Computed values

formula	case	method	remark	result
amorphous InGaZnO₄ quenched at 270 K/ps	In atom (with a share of the trapped electrons; neighbours O at 2.12, 2.15, 2.30 and 2.31 Å; nearest metal Zn at 2.66 Å; 1.88 Å from the defect) at an O vacancy holding one H (charge -1; as H on metal; the missing O was bonded to 2 In, 1 Ga and 1 Zn; nearest metals In at 1.9 Å, Ga at 1.9 Å, Zn at 2.0 Å, In at 2.7 Å and Ga at 3.6 Å)	HSE06 on r2SCAN geometries	such values missed their lab check, which had only other elements; a learned potential made the glass; it may ionize in a larger cell; metals trap two of the electrons, and in HSE06 such forms are almost never as stable as charge +1	¹¹⁵In C_Q -389 MHz; η (EFG) 0.39
amorphous In-Ga-Zn oxide (In:Ga:Zn = 3:1:2)	In atom (bonded to 5 O; 2.99 Å from the defect) at interstitial H (charge -1; as H on metal; nearest metals Ga at 1.8 Å, In at 1.8 Å, Zn at 2.9 Å, In at 3.0 Å and In at 3.3 Å)	HSE06 on r2SCAN geometries	such values missed their lab check, which had only other elements; a learned potential made the glass; usually not the lowest form at this charge	¹¹⁵In C_Q -297 MHz